Computed values

Formula  Space group  System  Theory  Remark  E_f [eV]
monoclinic Zr3Nb2N5  C2/m, No. 12  neutral niobium on the zirconium site (Nb_Zr) (site 1 of 2), 30-atom supercell, referenced to the pure elements  OFR2  doubtful: it includes the strain energy of another functional's geometry  1.5
monoclinic Cd4HgZnTe6  Cm, No. 8  neutral zinc on the tellurium site (Zn_Te) (site 5 of 6), 36-atom supercell, referenced to the pure elements  hybrid DFT (HSE06)  -  2.9
rhombohedral Nb7Ir6  R-3m, No. 166  neutral niobium-site vacancy (V_Nb) (8-fold site), 52-atom supercell, Ir-rich conditions  DFT (r2SCAN)  -  2.3
rhombohedral Sc3IrO6  R-3, No. 148  neutral scandium-site vacancy (V_Sc), 40-atom supercell, referenced to the pure elements  DFT (r2SCAN)  doubtful: two programs disagree under PBEsol  8.9
tetragonal CaZn4Si3  P4/mmm, No. 123  neutral native silicon interstitial (Si_i), 32-atom supercell, referenced to the pure elements  DFT (PBEsol)  -  2.2
hexagonal Zr2PtGa3  P6_3/mmc, No. 194  neutral gallium-site vacancy (V_Ga), 36-atom supercell, referenced to the pure elements  hybrid DFT (HSE06)  doubtful: it includes the strain energy of another functional's geometry  2.3
tetragonal CaLa2Bi9  P4/mmm, No. 123  neutral interstitial boron (B_i), 24-atom supercell, referenced to the pure elements  PET-OMAD-S (machine-learned potential)  doubtful: it relaxed to a cell whose proportions differ from the given one's by over 8%  2.3
monoclinic Ca2HfZrSb4  P2/m, No. 10  neutral calcium-site vacancy (V_Ca) (site 1 of 2), 32-atom supercell, referenced to the pure elements  DFT (PBEsol)  -  3.2
orthorhombic CsCuS  Cmcm, No. 63  neutral cesium-site vacancy (V_Cs), 36-atom supercell, referenced to the pure elements  DFT (r2SCAN)  -  2.8
Ag12InAl3  P4/mmm  neutral N interstitial, 32-atom cell, from the pure elements  hybrid DFT (HSE06)  doubtful: it includes the strain energy of another functional's geometry  1.4
monoclinic In4Al4As5Sb3  Cm, No. 8  neutral aluminum on the arsenic site (Al_As) (site 3 of 5), 32-atom supercell, referenced to the pure elements  AM05  doubtful: it includes the strain energy of another functional's geometry  1.9
orthorhombic MnWO4  Cmcm, No. 63  neutral native tungsten interstitial (W_i), 36-atom supercell, referenced to the pure elements  DFT (PBEsol)  not the ground state  4.6